Calculated properties

* AlB4N5 (space group Cm, no. 8): LDA (remark: doubtful: it includes the strain energy of another functional's geometry) ΔE_f -1.28 eV atom⁻¹
* MoRuSi (space group P-62m): PBE ΔE_f -0.34 eV atom⁻¹
* MgZrO3 (space group P4mm): MACE-MPA-0 (machine-learned potential) ΔE_f -2.91 eV atom⁻¹
* MoTl6 (space group Fm-3m, no. 225): RPBE ΔE_f 0.58 eV atom⁻¹
* Ge9Si2C5 (space group Pm, no. 6): PBEsol ΔE_f 0.62 eV atom⁻¹
* Pb2ZrRuO6 (space group R3m, no. 160): PBE ΔE_f -1.74 eV atom⁻¹
* AuSn2In2 (space group C222, no. 21): r2SCAN ΔE_f -0.08 eV atom⁻¹
* PbZrO3 (space group P4mm, no. 99): PW91 (remark: doubtful: it includes the strain energy of another functional's geometry) ΔE_f -2.49 eV atom⁻¹